First-principles data

Formula  Symmetry  Method  Magnetic moment per atom [Bohr magnetons per atom]
NH4In4I5  P-4  r2SCAN  0.00